Calculated properties

triclinic La7LuSi8O28 [P1, no. 1]
functional: r²SCAN
average nearest-neighbor distance around La (CN = 7): 2.500 angstrom

monoclinic Ca4LaY3Ir4Zn4 [C2, no. 5]
functional: r²SCAN
average nearest-neighbor distance around La (CN = 7): 3.082 angstrom
average nearest-neighbor distance around Y (CN = 7): 3.027 angstrom

orthorhombic LaYO3 [Pmn2_1, no. 31]
functional: HSE
average nearest-neighbor distance around La (CN = 7): 2.501 angstrom